Formula  Case  Method  Remark  Stable charge with the Fermi level at the VBM of monoclinic HfO2 [e]  Stable charge with the Fermi level at the CBM of monoclinic HfO2 [e]
O vacancy plus F close to the interface between monoclinic-phase HfO2(001) and amorphous SiO2  a-SiO2 side of interface 1, d = 6.2 Å  r²SCAN  one site in one model; shallow levels aren't counted  1  -1